DFT results

Cu<sub>2</sub>UO<sub>10</sub>P<sub>2</sub> [C2/m, monoclinic]; r2SCAN+U; theoretical lowest direct bandgap 2.30 eV; theoretical E<sub>g</sub> (with SOC) 2.16 eV
NbLiO<sub>3</sub> [C2/c, monoclinic]; r2SCAN; theoretical lowest direct bandgap 4.13 eV [experiment: NbLiO3 (R3c): smallest direct gap 3.9 eV (single crystal, 298 K, direct transition)]
RuPdCl<sub>6</sub> [C2/m, monoclinic]; HSE06; theoretical lowest direct bandgap 1.98 eV
Nb<sub>2</sub>Mg<sub>2</sub>AgO<sub>8</sub> [P-1, triclinic]; HSE06; theoretical lowest direct bandgap 2.11 eV
K<sub>2</sub>CaTe<sub>2</sub>O<sub>6</sub> [R-3m, rhombohedral]; HSE06; theoretical lowest direct bandgap 4.93 eV; theoretical E<sub>g</sub> (with SOC) 4.89 eV; theoretical smallest direct gap including spin–orbit coupling (SOC) 4.93 eV
C<sub>24</sub>H<sub>22</sub>CuN<sub>4</sub>O<sub>4</sub> [P-1, triclinic]; HSE06; theoretical lowest direct bandgap 3.14 eV
C<sub>20</sub>H<sub>8</sub>F<sub>10</sub>O<sub>4</sub> [P-1, triclinic]; HSE06; theoretical lowest direct bandgap 3.44 eV; theoretical E<sub>g</sub> (with SOC) 3.25 eV
C<sub>4</sub>H<sub>8</sub>CaO<sub>10</sub>P<sub>2</sub> [P2/c, monoclinic]; HSE06; theoretical lowest direct bandgap 6.98 eV; theoretical E<sub>g</sub> (with SOC) 6.96 eV
ZnCaTeO<sub>5</sub> [C2/c, monoclinic]; r2SCAN; theoretical lowest direct bandgap 2.65 eV; theoretical E<sub>g</sub> (with SOC) 2.65 eV
InAuF<sub>6</sub> [P4<sub>1</sub>2<sub>1</sub>2, tetragonal]; HSE06; theoretical lowest direct bandgap 4.69 eV; theoretical E<sub>g</sub> (with SOC) 4.52 eV; theoretical smallest direct gap including spin–orbit coupling (SOC) 4.55 eV
C<sub>16</sub>H<sub>14</sub>N<sub>2</sub>OS [P2<sub>1</sub>, monoclinic]; r2SCAN+rVV10; theoretical lowest direct bandgap 1.96 eV
Co<sub>2</sub>S<sub>3</sub>O<sub>12</sub> [R-3c, rhombohedral]; HSE06; theoretical lowest direct bandgap 2.16 eV
HgC<sub>12</sub>N<sub>6</sub>H<sub>8</sub>Cl<sub>2</sub> [P-1, triclinic]; HSE06; theoretical lowest direct bandgap 2.56 eV; theoretical E<sub>g</sub> (with SOC) 2.53 eV; theoretical smallest direct gap including spin–orbit coupling (SOC) 2.53 eV
PbTl<sub>2</sub>I<sub>4</sub> [C2/m, monoclinic]; HSE06; theoretical lowest direct bandgap 2.32 eV; theoretical E<sub>g</sub> (with SOC) 1.77 eV; theoretical smallest direct gap including spin–orbit coupling (SOC) 1.77 eV
IrCa<sub>3</sub>SrO<sub>6</sub> [C2, monoclinic]; HSE06; theoretical lowest direct bandgap 1.58 eV
PdNi<sub>3</sub>K<sub>2</sub>F<sub>12</sub> [R-3m, rhombohedral]; HSE06; theoretical lowest direct bandgap 2.01 eV